DFT results

formula & symmetry & system & theory & remark & result \\
\hline
one oxygen atom introduced into the amorphous WSi$_2$ structure & - & mean over cells, at the highest saddle of the easiest endless path & r2SCAN meta-GGA & a learned potential made the glass & distance from O to the nearest host atom 1.70 Å; coordination number of O 3.7 \\
dissociation of SiHBr* into SiBr* and H* on the Si-terminated TiSi(210) surface (lattice parameters b < c < a) & - & - & RPBE//rev-vdW-DF2 & not checked against measurements & reaction energy at infinite separation of the adsorbed species 0.21 eV \\
HfN & Fm-3m & Ti migration by the vacancy mechanism, on Hf's site, paired with a vacancy of Hf & optB86b-vdW on r²SCAN geometries & the same calculation in r2SCAN missed its lab check & Q at fixed vacancy concentration 4.18 eV \\
monoclinic HfO2(010) between TiN(001) electrodes with 3.7 more O per nm² & - & Ti atom (bonded to 1 O at 1.96 Å and 5 N at 2.07 to 2.16 Å; 2.0 Å from the defect's centre; in the electrode's outer plane) at an O vacancy (2.0 Å into the monoclinic HfO2(010) from the electrode's outer plane) in a stack & LAK ΔSCF on r²SCAN geometries & atoms' shifts narrowly missed their lab check; one small model of the interface; includes a wider rearrangement of the stack; atoms move off their sites; the defect has rebonded away from its first site & Ti 2p3/2 core-electron binding energy (CEBE) from the Fermi level, with one-line calibration to experiment 455.43 eV; Ti 2p core-electron binding energy (CEBE) minus its mean inside the electrode without the defect 0.60 eV \\
amorphous In-Ga-Zn oxide (In:Ga:Zn = 2:1:1) & - & In atom (bonded to 6 O at 2.06 to 2.42 Å), defect-free, quenched sample 4 & LAK on r²SCAN geometries & such values missed their lab check, which had only other elements; a learned potential made the glass & indium-115 quadrupolar coupling C_Q -275 MHz \\
reaction Ni(Cp)* + H* → Ni* + CpH* on Ni-terminated δ-Ni2Si(100) (axes b < a < c) & - & - & rev-vdW-DF2 & this method missed its lab check; the saddle is only one stage's, and another may be higher; DFT didn't follow the whole path & energy barrier measured from the isolated adsorbed reactants 0.63 eV \\
gaseous AlMe2I & - & - & PBE0-D3(BJ) & - & Al-L bond length (L bound through C) 1.942 Å; Al-L bond length (L bound through I) 2.496 Å; IAO atomic charge at the Al centre 0.97 e; q$_{Bader}$(Al), central atom 2.25 e \\
bond scission of adsorbed Al(CH$_3$)Cl that gives Al(CH$_3$)* and Cl* on cobalt (0001) & - & - & harmonic transition-state theory on RPBE//rev-vdW-DF2 & - & base-10 logarithm of the forward reaction rate constant in s⁻¹ at 200 °C 11.6; base-10 logarithm of the forward reaction rate constant in s⁻¹ at 300 °C 11.7; base-10 logarithm of the forward reaction rate constant in s⁻¹ at 400 °C 11.8; log10 of the reverse rate constant in s⁻¹ at 300 °C, per site at unit coverages 10.3 \\
amorphous InGaZnO$_4$ quenched at 3 K/ps & - & Ga atom (bonded to 4 O; 3.71 Å from the defect) at an O vacancy holding one H (charge -1; as H on metal; the missing O was bonded to 2 In, 1 Ga and 1 Zn; nearest metals In at 1.3 Å, In at 2.1 Å, Ga at 2.3 Å, Zn at 2.7 Å and Ga at 3.4 Å) & LAK on r²SCAN geometries & such values missed their lab check; a learned potential made the glass; metals trap two of the electrons, and in HSE06 such forms are almost never as stable as charge +1 & ⁷¹Ga C_Q 23.3 MHz \\
α-cristobalite SiO2(101) with 4.9 single silanols per nm² & - & etch step (*O)3SiF + CH3F(g) → (*O)2SiF2 + *OCH3 (CH3F breaking the Si-O back bond), 1.63 nm² cell & r²SCAN+rVV10 & - & r(Si–F) (newly formed bond, product) 1.57 Å; r(O–C) (newly formed bond, product) 1.44 Å \\
a free-standing (10-11) film of 3 cation layers cut from hexagonal (P-3m1) La2O3 & - & indexed on a 3.9 × 3.9 × 6.1 Å cell, bare & r²SCAN+rVV10 & not checked against measurements; the film left that phase as it relaxed, and what it became depends on the search & average M–O_3c bond length at the higher-vacuum-level surface 2.37 Å; average partial charge (Bader) of O with cation coordination number 3 at the higher-vacuum-level termination -1.36 e; average M–O_4c bond length at the higher-vacuum-level surface 2.41 Å; average partial charge (Bader) of O with cation coordination number 4 at the higher-vacuum-level termination -1.35 e \\
the gas-phase dissociative electron attachment e⁻ + CHF2CF2CHF2 → CHF2CF2CHF⁻ (as loosely held pieces) + F & - & parent molecule: 1,1,2,2,3,3-hexafluoropropane & r²SCAN-D4//ωB97X-D3(BJ) & not checked against measurements & thermodynamic energy threshold E$_{thr}$ at 0 K 2.52 eV \\
CuAl2 & I4/mcm & Ir on Cu's site & LAK + defect scattering theory & not checked against measurements & Δρ$_0$,avg/c in the dilute limit 5.37 μΩ cm per at.% \\
Al$_{0.83}$Sc$_{0.17}$N (wurtzite), Ga content 50% of cation sites & - & zero stress, one Ga$_{24}$Al$_{16}$Sc$_8$N$_{48}$ SQS supercell, best unconstrained minimum-energy path found for switching 48 f.u. & r²SCAN+rVV10 & not checked against measurements & polarisation switching barrier 94.4 meV per formula unit \\
the reaction Ti(N(CH3)2)4* → Ti(CH3NCH2)(N(CH3)2)3* + H* on Si-terminated C49-TiSi2(021) (axes a < c < b) & - & - & harmonic transition-state theory on r²SCAN+rVV10//rev-vdW-DF2 & the same calculation in rev-vdW-DF2 missed its lab check on barriers & base-10 logarithm of the forward reaction rate constant in s⁻¹ at 200 °C 3.0; base-10 logarithm of the forward reaction rate constant in s⁻¹ at 300 °C 4.8; base-10 logarithm of the forward reaction rate constant in s⁻¹ at 400 °C 6.1; log10 of the reverse rate constant in s⁻¹ at 300 °C, per site at unit coverages -3.4; log10 of the reaction probability per gas-surface collision at 300 °C -1.8 \\
zincblende zinc sulphide & F$\bar{4}$3m, no. 216 & hydrogen at an interstitial site ($\mathrm{H_{i}}$), ground-state configuration along the migration path & DFT (PBEsol) & not checked against measurements & min eig(P$_{ij}$), elastic dipole tensor, q = -1, E$_F$ − E$_{VBM}$ = 0 (positive for expansion) -0.2 eV; intermediate principal value of the elastic dipole tensor (positive = expansive) for charge state -1, Fermi level at the VBM 1.3 eV; largest principal value of the elastic dipole tensor in charge state -1 with the Fermi level at the VBM (positive for lattice expansion) 2.4 eV \\